Calculated properties

formula & space group & method & result \\
\hline
KAcCr2O8 & P-3m1 & r²SCAN & distance between the nearest chromium and oxygen atoms 1.59 angstrom; distance between the nearest actinium and oxygen atoms 2.48 angstrom; distance between the nearest potassium and oxygen atoms 2.88 angstrom \\
LaAl2CmO6 & Imm2 & r²SCAN & distance between the nearest aluminum and oxygen atoms 1.90 angstrom; dNN(Cm–O) 2.39 angstrom; distance between the nearest lanthanum and oxygen atoms 2.42 angstrom \\
CuV & P2₁/m & r²SCAN & distance between nearest copper atoms 2.53 angstrom; distance between nearest vanadium atoms 2.53 angstrom \\
LaPd2SbP & P4/nmm & r²SCAN & distance between the nearest palladium and phosphorus atoms 2.45 angstrom; distance between the nearest palladium and antimony atoms 2.66 angstrom; distance between the nearest lanthanum and phosphorus atoms 3.22 angstrom \\
SrIrCu3 & Cmcm & r²SCAN & distance between nearest copper atoms 2.43 angstrom; distance between nearest iridium atoms 2.49 angstrom; distance between the nearest strontium and copper atoms 3.03 angstrom \\
Ge₂NiZr₂ & C2/m & r²SCAN & distance between the nearest nickel and germanium atoms 2.31 angstrom; distance between the nearest zirconium and germanium atoms 2.75 angstrom \\
Y2IrPdC & P4/mmm & r²SCAN & distance between the nearest iridium and carbon atoms 1.90 angstrom; distance between the nearest yttrium and carbon atoms 2.49 angstrom; distance between the nearest yttrium and palladium atoms 3.13 angstrom \\
Mg2TcO4 & Imm2 & r²SCAN & distance between the nearest magnesium and oxygen atoms 1.92 angstrom; distance between the nearest technetium and oxygen atoms 1.99 angstrom \\